First-principles data

Compound; Case; Theory; Electron affinity [eV]
rutile GeO2; (001) face, 5.8 Å thick film; HSE06@PBE; 5.40